Computed values

At the r2SCAN+rVV10 level, an unsupported ultrathin film of rutile-phase TiO2 (P42/mnm) consisting of 6 cation planes parallel to (110) (2x1 cell, bare film, Ge-doped at 1 Ti sites, cell area 38 Å², dopants in the 2nd cation layer) (remark: not checked against measurements) shows a solution energy (taking up rutile GeO2 and giving off rutile TiO2) of 0.300 eV per Ge and a dopant-induced shift in the vacuum-level step ΔE_vac (dopant side minus far side) of -0.02 eV.
According to one-shot HSE06 on r2SCAN+rVV10 orbitals and geometries, a free-standing (111) film of 6 cation layers cut from polar orthorhombic (Pca21) ZrO2 (polar axis c, with 1 × (OH⁻ added on the positive face and H⁺ added on the negative face), doped with 1 Ge for Zr per 46 Å² cell, dopants in the outermost cation layer at the polarization's negative face) (remark: not checked against measurements; includes a lasting rearrangement of the host) has a solution energy E_sol of Ge from rutile-type GeO2, with release of monoclinic ZrO2 of 0.544 eV per Ge.